When the band of the twist of CH2 bonded to C and Ru (mixed with the C-C stretch of CH bonded to two C and Pt; bend of CH bonded to two C and Pt; one mode per cell) at the reacting site after the step Pt(MeCp)Me3 → C9H15Pt* + H* (Pt(MeCp)Me3 dissociates at a C-H bond of the ring's methyl) on Ru(0001)-(2×2)-O (hcp hollow, 1/4 ML) (cell area 1.0 nm²) is calculated with r2SCAN+rVV10 (remark: not checked against measurements; the product may have lower forms), the infrared intensity (per cell, field normal to the surface) is 1.9 km/mol.
We ran PBEsol on the band of the N-C stretch of CH2 bonded to C and N (mixed with the N-C stretch of CH3 bonded to N; the higher in wavenumber of 2 such; 3 modes per cell) at the reacting site after the step Si-H* + Hf(NEtMe)4 → Si-Hf(NEtMe)3* + HNEtMe on hydrogen-covered (100) face of Si₀.₅Ge₀.₅ (2×1 phase, one H bound to each dimer atom) (cell area 1.2 nm²) (remark: not checked against measurements; one random arrangement of the alloy; the product may have lower forms) and found that its infrared intensity (per cell, field normal to the surface) is 9.1 km/mol.
We ran PBEsol on the band of the Rh-F stretch of F bonded to Mo and Rh (mixed with the skeletal bend at Mo bonded to five F and three Rh; 2 modes per cell) at the reacting site after the step MoF6 → MoF5* + F* on bare (111)-oriented Rh (cell area 1.0 nm²) (remark: not checked against measurements; the product may have lower forms) and found that its infrared intensity (per cell, field normal to the surface) is 6.5 km/mol.
When the band of the rock of CH2 bonded to C and Si (mixed with the antisymmetric Si-O stretch of O bonded to C and Si; one mode per cell) at the reacting site after the step O-H* + Si(nPr)(OMe)3 → O-Si(nPr)(OMe)2* + MeOH on hydroxylated α-cristobalite SiO₂(101) (single silanols, 4.9 OH/nm²) (cell area 1.6 nm²) is calculated with r2SCAN+rVV10 (remark: not checked against measurements; the product may have lower forms; less sure, as it couples to atoms that were held), the infrared intensity (per cell, field normal to the surface) is 2.2 km/mol.
When the band of the bend of SiH bonded to three Si (4 modes per cell) at the reacting site after the step H* + H* → H2(g) (with one atom from each of two neighbouring top atoms that aren't dimerised (SiH-H and SiH-H); each site atom also has an outer H) on H-terminated Si(001)-(2×1) (cell area 2.4 nm²) is calculated with r2SCAN+rVV10 (remark: not checked against measurements; the product may have lower forms), the infrared intensity (per cell, field normal to the surface) is 0.4 km/mol.
We ran rev-vdW-DF2 on the band of the C-H stretch of CH3 bonded to N (mixed with the symmetric C-H stretch of CH3 bonded to N; the lower in wavenumber of 2 such; one mode per cell) at the reacting site before the step N-Hf(NH2)(NMe2)2* + NH3 → N-Hf(NH2)2(NMe2)* + HNMe2 (earlier: Hf(NMe2)4 binds at N-H and loses NMe2 as HNMe2, then NH3 replaces the grafted group's NMe2 with NH2, releasing HNMe2) on β-Si3N4(0001) with 6.0 NH2 and 6.0 NH per nm² (1.5 nm² cell) (remark: not checked against measurements) and found that its infrared intensity (per cell, field normal to the surface) is 28 km/mol.
When the band of the wag of CH2 bonded to two C (one mode per cell) at the reacting site after the step Ru(chd)(CO)3 → Ru(chd)(CO)2* + CO (chd = 1,3-cyclohexadiene) on hydroxylated α-Al₂O₃(0001) with a bridging OH density of 15.3 nm⁻² (cell area 1.4 nm²) is calculated with r2SCAN+rVV10 (remark: not checked against measurements; the product may have lower forms), the infrared intensity (per cell, field normal to the surface) is 0.4 km/mol.
We ran r2SCAN+rVV10 on the band of the bend of OH bonded to Ga and In (the higher in wavenumber of 2 such; one mode per cell) at the reacting site after the step O-H* + O-MoO2Cl* → (O)2MoO2* + HCl (earlier: MoO2Cl2 binds at O-H and loses Cl as HCl) on a-InGaZnO₄ with 6.9 surface OH sites per nm² (cell area 1.2 nm²) (remark: not checked against measurements; one small patch, and a learned potential made the glass; the product may have lower forms) and found that its infrared intensity (per cell, field normal to the surface) is 5.8 km/mol.
We ran rev-vdW-DF2 on the band of the bend of CH bonded to two C and Ru (mixed with the C-C stretch of CH bonded to two C and Ru; the 3rd highest in wavenumber of 6 such; 2 modes per cell) at the reacting site after the step O-H* + RuCp2 → O-Ru(C5H5)* + CpH on hydroxylated (-111)-oriented monoclinic HfO₂ surface with 2.3 × 10¹⁴ terminal and 2.3 × 10¹⁴ bridging OH per cm² (cell area 1.3 nm²) (remark: not checked against measurements; the product may have lower forms) and found that its infrared intensity (per cell, field normal to the surface) is 0.0 km/mol.
We ran r2SCAN+rVV10 on the band of the wag of NH2 bonded to Al (mixed with the rock of NH2 bonded to Al; Al-N stretch of NH2 bonded to Al; the highest in wavenumber of 4 such; one mode per cell) on NH₂/NH₃-terminated AlN(0001) (3:1 ratio, all surface Al atoms capped) (cell area 1.0 nm²) (remark: not checked against measurements; the slab has an unscreened polarization field) and found that its infrared intensity (per cell, field normal to the surface) is 0.6 km/mol.
We ran r2SCAN+rVV10 on the band of the rock of CH3 bonded to N (mixed with the antisymmetric N-C stretch of CH3 bonded to N; the 3rd highest in wavenumber of 3 such; 6 modes per cell) at the reacting site after the step Si-H* + Hf(NMe2)4 → Si-Hf(NMe2)3* + HNMe2 on H-passivated 4H-SiC(0001) with one H per top-layer Si atom (cell area 1.0 nm²) (remark: not checked against measurements; the product may have lower forms) and found that its infrared intensity (per cell, field normal to the surface) is 1.1 km/mol.
When the band of the C-H stretch of CH3 bonded to N (the lower in wavenumber of 2 such; 2 modes per cell) at the reacting site before the step SiMe3* → SiMe2* + Me* (earlier: SiMe3(NMe2) dissociates at its bond to NMe2) on bare Ir(111) (1.0 nm² cell) is calculated with rev-vdW-DF2 (remark: not checked against measurements), the infrared intensity (per cell, field normal to the surface) is 2.3 km/mol.
When the band of the Si-H stretch of SiH bonded to three Mo (2 modes per cell) at the reacting site after the step Si2H6 → SiH3* + SiH3* on bare Mo(110) (1.1 nm² cell) is calculated with rev-vdW-DF2 (remark: not checked against measurements; the product may have lower forms), the infrared intensity (per cell, field normal to the surface) is 66 km/mol.
We ran PBEsol on the band of the rock of CH3 bonded to C (mixed with the C-C stretch of CH3 bonded to C; one mode per cell) at the reacting site after the step EtSH → SEt* + H* (EtSH dissociates at a bond to H) on bare Co(0001) (0.8 nm² cell) (remark: not checked against measurements; the product may have lower forms) and found that its infrared intensity (per cell, field normal to the surface) is 6.1 km/mol.